- SrZnBi2 (I4/mmm): r2SCAN volume 30 A^3/atom
- Mn2Pd9Sb (P4/mmm): r2SCAN net magnetic moment μ 0.8 μB/atom
- CrMgO7P2 (C2): HSE06 (remark: the magnetic order is undecided) highest magnetic moment on any atom 3.21 μ_B, saturation magnetization 0.00 T, E(lowest non-FM order) − E(FM) -1 meV per magnetic atom
- GeSc2Te4 (C2/m): HSE06 phonon thermal conductivity along a at room temperature from the BTE with HSE06 force constants 0.79 W/(m·K), lattice thermal conductivity κb at room temperature from HSE06 BTE calculations 1.04 W/(m·K), lattice part of the thermal conductivity parallel to c at room temperature (Boltzmann transport theory, HSE06 hybrid DFT) 0.84 W/(m·K), phonon mean-free-path at a normalised accumulated thermal conductivity of 0.5 at room temperature (Peierls–Boltzmann equation, HSE06) 7.8 nm, directionally averaged lattice thermal conductivity κL of the isotopically pure crystal at room temperature from the HSE06 phonon BTE 0.90 W/(m·K), 4ph share of the total scattering rate of heat-carrying phonons at room temperature (HSE06 phonon BTE) 16.3 %